Computed values

According to r2SCAN, NiPdTe2Se2 (space group P2/m) has a density of states within about 0.2 eV of the Fermi level of 0.463 states/eV per atom.
At the PET-OMAD-S (machine-learned potential) level, Pt5W2Ta3 (space group P4/mmm) (biaxially strained by -2.25% in the (001) plane) shows a volume of 15.1 Å³/atom.
At the PBE level, CdZnTe2 (space group P3m1) (-2.25% uniaxial deformation along [11-20], cell otherwise fixed) shows an electron effective mass of 0.07 m_e.
According to WC, Sn2Au3Pd3 (space group Amm2) has a density of states within about 0.2 eV of the Fermi level of 0.456 states/eV per atom.
According to r2SCAN, MnCaTe2 (space group C2/m) (uniaxial strain ε = -2.25% along [010]) has a magnetic moment of 0.00 μB/atom.
At the PBEsol level, a sheet of Cr3Te4 shows a mean distance to the nearest neighbour of 2.715 Å, a height between the outermost atoms of 9.841 Å, a lattice constant a of 3.843 Å and a mean distance from the Te site to its first shell of neighbours of 2.761 Å.
At the BLYP level, Sc3NiSi3 (space group C2/m) (-3% biaxial strain in the (001) plane) shows a density of states within about 0.4 eV of the Fermi level of 0.623 states/eV per atom, an energy relative to the unstrained cell of 21.43 meV/atom and a mean in-plane stress, positive in tension of -6.747 GPa.
At the CHGNet 0.3.0 (machine-learned potential) level, NbHf5C3N3 (space group P3m1) (biaxially strained by +0.5% in the (0001) plane) shows a volume of 12.0 Å³/atom.
According to PBEsol, CdTe (biaxially strained by +1% in the (111) plane) has a lattice constant a of 6.496 Å, a density of 5.818 g/cm³, a mean distance to the nearest neighbour of 2.806 Å, a shortest distance from Te to its first shell of neighbours of 2.806 Å, a longest distance from Te to its first shell of neighbours of 2.815 Å and a strain normal to the (111) plane of -0.818 %. Experimentally, unstrained CdTe (zincblende, F-43m) has a = 6.481 Å (298 K) and a density of 5.87 g/cm³.
At the revPBE level, Al2YLaO6 (space group P4/mmm) shows a theoretical band gap of 3.22 eV.
According to PET-OMAD-S (machine-learned potential), SiSn (space group Cm) (biaxially strained by -1% in the (010) plane) has an energy relative to the unstrained cell of 1.837 meV/atom and a mean in-plane stress, positive in tension of -1.071 GPa.
At the SCAN level, ReTaS2Se2 (space group P3m1) (remark: doubtful: it includes the strain energy of another functional's geometry) shows a formation energy of -0.57 eV/atom.